First-principles data

Task: estimate the r2SCAN+rVV10 result for monoclinic Cu2MgCl6 (C2/m).
Answer: average nearest-neighbor distance at the 6-coordinate Cu site 2.436 angstrom

Task: estimate the PBEsol result for CuFe2Se4 (C2/m).
Answer: average nearest-neighbor distance at the 6-coordinate Cu site 2.523 angstrom

Q: What does r2SCAN give for monoclinic WCuPb2O6 (C2/m)?
A: The average nearest-neighbor distance at the 6-coordinate Cu site is 2.119 angstrom.

Task: estimate the r2SCAN result for monoclinic Mo2CuMgO8 (P2).
Answer: average nearest-neighbor distance at the 6-coordinate Cu site 2.073 angstrom

Task: estimate the r2SCAN result for monoclinic CuOF (C2/m).
Answer: average nearest-neighbor distance at the 6-coordinate Cu site 2.199 angstrom

Task: estimate the r2SCAN result for monoclinic ZnCu3Mg2S6 (P2/m).
Answer: average nearest-neighbor distance at the 6-coordinate Cu site 2.528 angstrom